crystal; space group; theory; remark; result
Pb₂MnB₂O₆; C2/m, #12; r²SCAN+U shifted to the HSE06 gap; -; "direct absorption onset at α = 1 μm⁻¹ 3.77 eV; calculated optical absorption onset relative to Eg 0.74 eV; direct absorption onset at α = 10 μm⁻¹ 4.47 eV; direct-transition absorption coefficient α(589 nm) 0.00 per μm; ideal solar conversion efficiency of a 0.5 micron thick PV cell without phonon-assisted absorption 0.4 %"
Zn₃Mg₃Sr; P6₃/m, #176; r2SCAN; metallic, and in good metals electrons carry most of the heat; "Pugh's ratio B/G 3.02; longitudinal acoustic velocity 3.72 km/s; vt 1.78 km/s; average elastic wave velocity vm 2.01 km/s; characteristic Debye temperature Θ 213 K; minimum lattice thermal conductivity 0.52 W/(m·K)"
Ga₈Mn₄Sc; I4/mmm, #139; r2SCAN; -; "mean Bader atomic volume of scandium 12.3 Å3; mean Bader atomic volume of manganese 12.7 Å3; mean Bader atomic volume of gallium 16.7 Å3"
IrFeZnO₆; P3̄1c, #163; r²SCAN with spin–orbit coupling; -; "magnetocrystalline anisotropy K 13.9 MJ/m³; magnetic anisotropy energy (MAE) 4.2 meV per magnetic atom"
Co4InO8; C2/m; r²SCAN+U; -; "electric field gradient Vzz at In -9.51 ×10²¹ V/m²; In quadrupolar asymmetry parameter ηQ 0.49; absolute value of eQV_zz/h at the indium nucleus 178 MHz; In NQR frequency ν_NQR (highest line) 29.0 MHz"
rubidium hexafluoroiridate(V); R3̄m, #166; r2SCAN; -; "NN Ir–F separation 1.89 Å; NN Rb–F separation 2.94 Å"
Pd₈SiBi₂; C2/m, #12; r2SCAN; -; "mean Bader atomic volume of palladium 17.2 Å3; mean Bader atomic volume of silicon 9.5 Å3; mean Bader atomic volume of bismuth 19.4 Å3"
ZnCuZr; P6̄2m, #189; r2SCAN; -; "interband contribution to ε2 at 3 eV 9.1; interband contribution to ε2 at 5 eV 9.5"
Ga₂Zn₂Cu₇; Imm2, #44; r2SCAN; -; "unscreened free-electron (Drude) plasma energy 7.00 eV; minimum unscreened plasma energy over polarizations 5.96 eV; lowest-energy plasmon 14.25 eV; localised surface plasmon Q factor (−ε1/ε2) for 633 nm light 1.9; fraction of incident sunlight absorbed by an opaque specimen 24 %; fraction of daylight transmitted by a 10-nm-thick film 38 %"
GaInZn₂O₅; P6₃/mmc, #194; r2SCAN; -; "occupation n_3d per Zn atom 9.9; centre of gravity of the occupied Zn 3d states with respect to the top of the valence band -4.07 eV; occupation n_5s per In atom 0.6; centre of gravity of the occupied In 5s states with respect to the top of the valence band -4.69 eV; occupation n_5p per In atom 0.7; centre of gravity of the occupied In 5p states with respect to the top of the valence band -3.08 eV"
Pt₂RuLa₆; P2₁/c, #14; r2SCAN; -; "ωp 1.84 eV; root-mean-square Fermi velocity 2.00 ×10⁵ m/s; resistivity–mean free path product (ρλ) 31.5 ×10⁻¹⁶ Ω m²; minimum unscreened plasma frequency 1.79 eV; maximum plasma frequency 1.92 eV; product of bulk resistivity and mean free path (ρ0λ) along the optimal axis 28.6 ×10⁻¹⁶ Ω m²"
CrGa₂Te₄; P3̄m1, #164; r²SCAN+rVV10; -; "L* (CIELAB colour) 62; colour parameter a* 1; b* -7; CIE 1976 a,b chroma 7"
Ag₂Ca₂SrGe₂; R3̄m, #166; r2SCAN; -; "absolute value of eQV_zz/h at the germanium nucleus 3.50 MHz; Ge NQR frequency ν_NQR (highest line) 0.584 MHz"
VMnP₂O₇; C2, #5; r²SCAN+U; -; "occupation n_2p per O atom 4.9; centre of gravity of the occupied O 2p states with respect to the top of the valence band -5.97 eV"
Sr2Pt4Ge3Sb; P-4m2; r2SCAN; -; "interband contribution to ε2 at 0.5 eV 44; interband contribution to ε2 at 0.75 eV 36; interband contribution to ε2 at 1 eV 34; interband contribution to ε2 at 1.25 eV 29; interband contribution to ε2 at 1.5 eV 21; interband contribution to ε2 at 2 eV 14"
GaMoTaC; P3̄m1, #164; r2SCAN; -; maximum ρλ over the transport axes 66.4 ×10⁻¹⁶ Ω m²
MgTlP; R-3m; r²SCAN+rVV10; -; "NN Mg–P separation 2.57 Å; NN Tl–P separation 3.05 Å"
CuPt₃Rh₂; P4/mmm, #123; r2SCAN; -; "ωp 5.94 eV; root-mean-square Fermi velocity 4.29 ×10⁵ m/s; resistivity–mean free path product (ρλ) 6.80 ×10⁻¹⁶ Ω m²; minimum unscreened plasma frequency 5.18 eV; maximum plasma frequency 6.29 eV; product of bulk resistivity and mean free path (ρ0λ) along the optimal axis 5.85 ×10⁻¹⁶ Ω m²"
Zr6TiAl5; Immm; r2SCAN; -; maximum ρλ over the transport axes 36.2 ×10⁻¹⁶ Ω m²
AlZn₂Pd; P4/mmm, #123; r2SCAN; -; "electric field gradient Vzz at Pd -1.53 ×10²¹ V/m²; Pd quadrupolar asymmetry parameter ηQ 0.00; absolute value of eQV_zz/h at the palladium nucleus 24.5 MHz; Pd NQR frequency ν_NQR (highest line) 7.35 MHz; electric field gradient Vzz at Zn 0.93 ×10²¹ V/m²; Zn quadrupolar asymmetry parameter ηQ 0.65"
TlRbFr₂Cl₆; Fm3̄m, #225; r²SCAN+rVV10; -; centre of gravity of the occupied Cl 3p states with respect to the top of the valence band -0.73 eV
UZnKN₃; P2₁/m, #11; r²SCAN shifted to the HSE06 gap; -; "n(589 nm) at 27° from the a axis 2.11; refractive index along the b axis at 589 nm 2.82; index of refraction at 589 nm for light polarized 46° from the c-axis 2.82"
SnCo₃Mg₂; R3̄m, #166; r2SCAN; -; "electric field gradient Vzz at Mg -0.41 ×10²¹ V/m²; Mg quadrupolar asymmetry parameter ηQ 0.00; absolute value of eQV_zz/h at the magnesium nucleus 1.98 MHz; Mg NQR frequency ν_NQR (highest line) 0.595 MHz; electric field gradient Vzz at Co -2.17 ×10²¹ V/m²; Co quadrupolar asymmetry parameter ηQ 0.23"
CuAc₂P₂O; C2/m, #12; r²SCAN shifted to the HSE06 gap; -; "calculated optical absorption onset relative to Eg 0.21 eV; direct absorption onset at α = 10 μm⁻¹ 1.81 eV; direct-transition absorption coefficient α(589 nm) 20 per μm; ideal solar conversion efficiency of a 0.5 micron thick PV cell without phonon-assisted absorption 11.4 %"